Na$_{3}$SrCrW$_{2}$ReO$_{12}$ (space group P1, No. 1) by r2SCAN+U → shear modulus 102 GPa, Young's modulus 251 GPa